DFT results

Within r2SCAN+U, Rb3NiF6 (rubidium nickel fluoride) [C2/m] is found to have a calculated band gap Eg of 1.2 eV.
NaBiV2O6 (sodium bismuth vanadium oxide) [I4mm] was studied in DFT-r2SCAN, where its net spin moment equals 0.0 μ_B/atom.